DFT results

r²SCAN+rVV10 gives H2 adsorbed on hydroxylated monoclinic ZrO2(-111), with 4.5 bridging OH per nm² (coverage 0.75 per nm², intact) a length of the shortest adsorbate-to-surface H-Zr bond of 2.58 angstrom and a largest Δr(H–H) upon adsorption of 0.010 angstrom.